Simulation summary

Calculations on the (100) facet of Ti4Fe [I4/m, no. 87] (14.1-Å-thick slab) with LDA yield a N(E) within ~0.2 eV of E_F of 1.264 states/eV per atom.

With PBEsol, we obtain for a neutral aluminum vacancy in YCu3Al2 [P6/mmm, no. 191] (relative to the pure elements, supercell of 54 atoms) an E_form of 1.79 eV.

Calculations on P substituting for S (6-fold site) in Ca3Sc3ZnS8 [R-3m] (1 in 16) with r2SCAN+SOC (remark: doubtful: it includes the strain energy of another functional's geometry) yield a substitution energy of 1.26 eV.

Calculations on GaSI [Pmn21, no. 31] with HSE06+D3(BJ) yield a volume per atom of 28.0 Å^3/atom.